First-principles data

Calculations on a single oxygen vacancy with an added NH unit near the amorphous HfO2/amorphous In2O3 heterointerface (within non-crystalline HfO2, 5.4 Å from interface no. 1) with TASK (remark: one site in one model; a metastable level in HSE06; the passivant doesn't stay bonded at the defect; the defect moves or rebonds away from this site; a nearby site is lower; a lower state of another sort isn't counted; includes a wider rearrangement of the stack; the same calculation in HSE06 missed its lab check) yield a thermodynamic transition level ε(+2/+1) relative to the valence band maximum of amorphous In2O3 of 0.64 eV.